DFT results

Within PBEsol, in-plane diffusion of P in the Σ = 7 (321)[-111] symmetric tilt grain boundary of Ir (fcc) (remark: the same calculation in r2SCAN missed its lab check) is found to have a ΔE_sub of P relative to the most stable P state there of 0.00 eV, a relative energy of the substitutional P–vacancy pair on Ir sites, referenced to the most stable P state there of 1.06 eV and an energy difference between the P interstitial or interstitialcy and the most stable state of P there of 0.05 eV.